Computed values

* Ba-Au-Ga compound Ba₄AuGa (space group P4/mmm, tetragonal): r2SCAN+rVV10 N_5d(EF) of Ba in states/(eV·Ba atom) 0.68, N_5d(EF) of Au in states/(eV·Au atom) 0.051, N_4s(EF) of Ga in states/(eV·Ga atom) 0.039, N_4p(EF) of Ga in states/(eV·Ga atom) 0.73
* Zr-Pt-Ag-In compound ZrPtAgIn (space group F4̄3m, cubic): r2SCAN intensity reflection coefficient at 450 nm 46 %, intensity reflection coefficient at 550 nm 44 %, intensity reflection coefficient at 633 nm 47 %, intensity reflection coefficient at 650 nm 48 %
* KUNbO₆ (potassium uranium niobium oxide) (space group Pnma, orthorhombic): r2SCAN DOS effective mass md* of the conduction band 25 m₀, electron effective density of states (Nc) at room temperature 3.1e+21 cm⁻³, energy offset of the second conduction band from the first 0.00 eV, valence-band hole effective mass 4.4 m₀, valence band DOS mass 4.9 m₀, NV (300 K) 2.7e+20 cm⁻³
* C₁₃H₁₄BrNO₂S₂ (space group P1̄, triclinic): r2SCAN+rVV10 shifted to the HSE06 gap zero-frequency electronic refractive index 1.85, optical dielectric constant 3.43, refractive index at 589 nm 1.94, birefringence in the long-wavelength limit 0.254, birefringence at a wavelength of 589 nm 0.355, Abbe number Vd 10
* Y4SbTe2Se (space group P2/m): r2SCAN+rVV10 real part ε1 of the complex permittivity for 633 nm light 1.4, imaginary relative permittivity (2nk) at 633 nm 4.4
* La₃PSe₂ (space group C2/m, monoclinic): r2SCAN+rVV10 ΔEf -2.2 eV per atom
* CaAg₈Te₆ (calcium silver telluride) (space group R3̄, rhombohedral): r2SCAN+rVV10 Ag 4d orbital occupancy per atom 9.9, occupied Ag 4d band centre relative to EF -4.24 eV, Te 5s orbital occupancy per atom 1.9, occupied Te 5s band centre relative to EF -10.95 eV, Te 5p orbital occupancy per atom 4.7, occupied Te 5p band centre relative to EF -2.28 eV
* HISeZr (space group R3m, rhombohedral): r2SCAN+rVV10 I 5p orbital occupancy per atom 5.1, centroid of the occupied I 5p PDOS (E_VBM = 0) -3.18 eV
* Rh₉Sb₃Si₂Y₃ (space group P6̄2m, hexagonal): r2SCAN mean imaginary dielectric constant ε₂ due to interband transitions at wavelengths of 800 to 2500 nm 31
* monoclinic MnS₄Sb₂ (space group C2/m, monoclinic): r2SCAN+rVV10 44 component of the elastic stiffness tensor in Voigt notation 1.7 GPa, 55 component of the elastic stiffness tensor in Voigt notation 15.4 GPa, 66 component of the elastic stiffness tensor in Voigt notation 33.7 GPa, 15 component of the elastic stiffness tensor in Voigt notation -3.4 GPa, 25 component of the elastic stiffness tensor in Voigt notation 0.2 GPa, 35 component of the elastic stiffness tensor in Voigt notation -0.1 GPa
* Sr₂MnN₃ (strontium manganese nitride) (space group Cmce, orthorhombic): r2SCAN shear modulus μ 49.1 GPa, modulus of elasticity in tension 126 GPa, Poisson ratio 0.28, crystallographic density Dx 4.87 g/cm³, bulk modulus 95.5 GPa, universal elastic anisotropy index 0.65
* C₃₀H₂₄CoN₄O₁₄ (space group P1̄, triclinic): r2SCAN+rVV10 average Bader volume of N 9.3 Å3, average Bader volume of H 4.5 Å3, average Bader volume of Co 9.0 Å3, average Bader volume of C 9.4 Å3, average Bader volume of O 16.3 Å3
* Sr-Cu compound Sr₂Cu₃ (space group Cmcm, orthorhombic): r2SCAN maximum ρλ over the transport axes 24.3 ×10⁻¹⁶ Ω m²
* Hf-Nb-Pd compound HfNb₂Pd (space group P4mm, tetragonal): r2SCAN Hf 5d orbital occupancy per atom 2.9, occupied Hf 5d band centre relative to EF -2.06 eV, Nb 4d orbital occupancy per atom 4.3, occupied Nb 4d band centre relative to EF -1.83 eV, Pd 4d orbital occupancy per atom 9.2, occupied Pd 4d band centre relative to EF -3.88 eV
* LaCuSi (space group P63/mmc): r2SCAN N_5d(EF) of La in states/(eV·La atom) 0.52, N_4f(EF) of La in states/(eV·La atom) 0.029, N_3d(EF) of Cu in states/(eV·Cu atom) 0.059, N_3p(EF) of Si in states/(eV·Si atom) 0.17
* Ba-Ag-Bi compound Ba₂AgBi₃ (space group Pmm2, orthorhombic): r2SCAN+rVV10 average Bader volume of Ba 30.9 Å3, average Bader volume of Ag 30.3 Å3, average Bader volume of Bi 42.5 Å3